Calculated properties

[harmonic transition-state theory on RPBE//rev-vdW-DF2] CH₃C* → CH₃* + C* on the Ni/Si-terminated (010) facet of NiSi in the b < a < c axis setting (remark: the barrier may be too low, as DFT didn't follow the whole path): log₁₀ of the forward rate constant kf (s⁻¹) at 200 °C = -1.7, log₁₀ of the forward rate constant kf (s⁻¹) at 300 °C = 0.9, log₁₀ of the forward rate constant kf (s⁻¹) at 400 °C = 2.7, common logarithm of the rate constant of the back reaction in s⁻¹ per site, at 300 °C and unit coverages = 2.3
[rev-vdW-DF2] reaction SiH₂I₂* → SiH₂I* + I* on Co/Si-terminated CoSi(100) precovered with 1.9 (Cp) per nm², 1.56 nm² cell (remark: this method missed its lab check on clean surfaces' barriers; the barrier may be too high, as the path starts above the reactants' lowest state): ETS − E(separately adsorbed products) = 1.12 eV, transition-state energy referenced to the vapour-phase reactant = -1.84 eV
[HSE06] rutile SnO2 [P42/mnm], Cr on Sn's site, charge +2, spin 1, about C2v symmetry, nucleus: O with 1 Cr at 1.88 Å and 2 Sn at 2.13 to 2.16 Å, 1.88 Å from the atom with the most spin, mean of 4 alike: oxygen-17 hyperfine interaction tensor eigenvalue closest to zero = 2.50 MHz, ¹⁷O principal hyperfine coupling constant (middle by magnitude) = -2.65 MHz, principal component of A(¹⁷O) with the largest absolute value = 5.64 MHz, core-polarization contribution to the ¹⁷O isotropic hyperfine coupling constant = -2.01 MHz
[r2SCAN+rVV10] (0001)-oriented 4H-SiC in which every outermost silicon atom carries one hydrogen atom, etch step (*C)SiF3 + HF(g) → *CH + SiF4(g) (HF breaking the last Si-C back bond; once the site has reacted with 2 HF), 0.98 nm² cell (remark: on the hexagonally stacked one of this polytype's two terraces; other bonds change too; the saddle covers only a later part of the step): change in surface-normal dipole per cell at the TS vs. the pre-reaction surface (outward positive) = -0.63 e Å
[DD-PBE0 on HSE06 geometries] β-Si3N4 [P63/m], Ge on Si's site next to Ge on Si's site, charge -1, spin 1/2, about C1 symmetry, nucleus: Ge with 4 N at 1.87 to 1.93 Å, part of the defect and with the most spin (remark: this charge is never the stable one; the isotropic part lacks core polarization): isotropic hyperfine coupling A_iso of the ⁷³Ge nucleus = -573 MHz, ⁷³Ge anisotropic hf coupling A_aniso (A∥ = A_iso + 2A_aniso) = -11.2 MHz
[HSE06 on r2SCAN geometries] InGaZnO₄ in the amorphous phase, Zn atom (neighbours O at 1.95, 1.96, 2.04 and 2.10 Å; nearest metal Zn at 2.89 Å; 2.23 Å from the defect) at an O vacancy (charge +2; the missing O was bonded to 1 In, 1 Ga and 2 Zn; nearest metals Zn at 2.2 Å, Zn at 2.4 Å, Ga at 2.5 Å, In at 2.6 Å and Ga at 3.5 Å) (remark: such values missed their lab check; a learned potential made the glass): nuclear quadrupole coupling constant C_Q of ⁶⁷Zn = 29.7 MHz, quadrupole asymmetry parameter η = 0.83
[rev-vdW-DF2//r2SCAN+rVV10] Zr(NMe2)4 adsorbed on amorphous HfO2 with 6.7 F per nm², coverage 0.84 per nm², intact (remark: not checked against measurements; one small patch, and a learned potential made the glass; the surface is metastable, as it has a lower form): adsorption energy E_ads (negative = exothermic) = -2.39 eV
[HSE06] low quartz (SiO₂), Li–B defect pair (Liᵢ–B_Si), charge -1, spin 1/2, about C1 symmetry, nucleus: O with 2 Si at 1.60 to 1.66 Å, 1.66 Å from the atom with the most spin (remark: this charge is never the stable one): p-orbital spin population in the atom's PAW sphere = 0.007 electrons
[rev-vdW-DF2] Ti(NMe2)4 adsorbed on W(110), with half a layer of O in threefold hollows (2×1), coverage 0.88 per nm², intact (remark: not checked against measurements; at best metastable, as a reacted form is lower in r2SCAN+rVV10): adsorption energy E_ads (negative = exothermic) = -1.48 eV
[PBEsol on r2SCAN+rVV10 geometries] MFM capacitor at V = 0 (film: Pca21 ZrO₂ (111), both electrodes: Ru (0001)), 6 cation planes thick, hcp Ru strained to fit the film, abrupt single-domain model, polarization counted from cubic fluorite, with 1/2 O added and 1/2 H added for each outermost cation at its top interface (remark: not checked against measurements): interface-averaged electron Schottky barrier in the up-polarized state minus that in the down-polarized state = 0.07 eV, energy difference between the two polarisation directions (upward minus downward) = -0.46 J/m2
[r2SCAN+rVV10] surface-hydroxylated α-Al₂O₃(0001) with bridge-bonded OH at an areal density of 15.3 nm⁻², band of the Al-O stretch of OH bonded to two Al (one mode per cell) at the reacting site after the step O-H* + RuCp2 → O-Ru(C5H5)* + CpH, 1.4 nm² cell (remark: such values missed their lab check in r2SCAN+rVV10; the product may have lower forms; less sure, as it couples to atoms that were held): band position (harmonic approximation) = 628 cm⁻¹
[r2SCAN] iridium silicide IrSi [No. 62], MnP-type structure, axes b < a < c, in tension along [001], other stresses relaxed: lateral strain in the [100] direction at 1% elongation = 0.0 %, lateral strain in the [100] direction at 2.5% elongation = -0.1 %, lateral strain in the [100] direction at 5% elongation = -0.3 %, lateral strain in the [100] direction at 7.5% elongation = -0.6 %, lateral strain in the [100] direction at 10% elongation = -0.9 %, lateral strain in the [100] direction at 12.5% elongation = -1.3 %
[r2SCAN+rVV10//rev-vdW-DF2] SiCl3I adsorbed on Mo/Si-terminated tetragonal MoSi2(110) (remark: the same calculation in rev-vdW-DF2 missed its lab check on binding energies): harmonic Gibbs free energy of adsorption at 10 Pa and 200 °C = -0.85 eV, harmonic Gibbs free energy of adsorption at 10 Pa and 300 °C = -0.59 eV, harmonic Gibbs free energy of adsorption at 10 Pa and 400 °C = -0.34 eV
[PBEsol ΔSCF on r2SCAN+rVV10 geometries] (2×2) phase of fcc-site O on Ir(111) at 1/4 ML coverage, F atom (bonded to C; one of 6 alike) of intact adsorbed hexafluoroacetylacetone (enol), coverage 0.98 per nm² (remark: not checked against measurements; a bond of the surface opens): core-level F 1s binding-energy shift (relative to F bonded to C in gaseous Hhfac, a mean over 6 such atoms, after adding the adsorbate-free surface's work function) = -1.91 eV
[HSE06 ΔSCF on r2SCAN+rVV10 geometries] hydroxylated anatase TiO2(001), with 4.7 terminal OH per nm², F atom (bonded to Xe; accepting an H bond from O) of intact adsorbed XeF2, coverage 0.78 per nm² (remark: not checked against measurements; the real surface's full reconstruction is left out; at best metastable, as a reacted form is lower; less sure, as electrons probably drifted into a level that the hole pulls down): EB(F 1s) − EB(F 1s, F bonded to Xe in XeF₂ gas) = -0.54 eV
[r2SCAN] regular Si-N bond near the nitridated SiO₂/4H-SiC interface on either polar face of 4H-SiC, 1.6 Å into the amorphous SiO2 from interface 1, the Si face, (0001), of 4H-SiC against nitrided SiO2, total charge 0, reaction: Si-N + H2O → Si-OH + H-N (remark: one path at one site in one model; may include a change elsewhere in the stack; not checked against measurements): EIS − E(site⁰) − E(H₂O, gas) = -0.30 eV, relative energy of the transition state (zero: separated neutral site and H₂O gas molecule) = 1.03 eV, formation energy of the final state from the neutral site and gas-phase H₂O = 0.06 eV